Calculated properties

crystal	space group	case	theory	remark	result
MgSrBa2	P4/mmm	-	PET-MAD-S 1.6 (machine-learned potential)	-	heat of formation -0.02 eV atom⁻¹
Sn2Ag2Ba	I4/mmm	-	DFT (r2SCAN)	-	N(E) within ~0.2 eV of E_F 0.351 states/eV per atom
La2YMoO6	P1	-	DFT (r2SCAN)	not the ground state; doubtful	effective mass of electrons 2.29 mₑ
Ga2CaSe4	P-42m	-	DFT-PBEsol	doubtful	ε(0) 9.4
Al2GaNP2	Imm2	at 1.5 GPa	PBEsol+D3(BJ)	-	cell volume per atom 16.3 Å^3/atom
Co2Ru2YLaB4	C222	-0.75% uniaxial strain along [100]	BEEF-vdW	-	N(E) within ~0.2 eV of E_F 0.317 states/eV per atom; elastic strain energy 0.795 meV atom⁻¹; uniaxial tensile stress (negative in compression) -2.117 GPa
WTaGe2Si2	Cmmm	-	DFT-PBEsol	-	N(E) within ~0.2 eV of E_F 0.249 states/eV per atom; arithmetic mean of the Voigt and Reuss shear moduli 160.3 GPa; Hill-averaged Young's modulus 377.3 GPa; ħω_p (directional average) 4.380 eV; direction-averaged ρλ 17.44 10⁻¹⁶ Ω m²; Poisson's ratio ν_H in the Hill approximation 0.177
CuNa2RbO2	I4mm	-	r2SCANh	-	calculated smallest direct gap 3.354 eV
Ga4Ca2Se5S3	P1	-	hybrid DFT (HSE06)	doubtful: it includes the strain energy of another functional's geometry	E_mix (ref. CaGa2S4 and CaGa2Se4, both Cccm) 7.066 meV atom⁻¹
HgZnSn2Bi4	I-4	-	DFT (LDA)	-	lowest zone-center optical phonon frequency (negative if imaginary) 16.37 cm⁻¹
In3NiLa4	Pmm2	-	DFT (r2SCAN)	-	N(E) within ~0.2 eV of E_F 0.912 states/eV per atom
Cd2Si2AsP3	C2	on the lattice of Cd2Ge2AsP3	evGW@r2SCAN	-	calculated smallest direct gap 2.089 eV
AuLiCuPSe4	I-4	-	PBEsol+D4	-	cell volume per atom 21.2 Å^3/atom
V2AlC MAX phase	P63/mmc	-	DFT-PBEsol	-	N(E) within ~0.2 eV of E_F 0.550 states/eV per atom
Al7InAs5Sb3	R3m	-	PET-OMat-S+D3(BJ) (machine-learned potential)	-	bulk modulus K 61 GPa
Ga2Ni2ScLa	C2/m	-	N12	-	N(E) within ~0.4 eV of E_F 0.798 states/eV per atom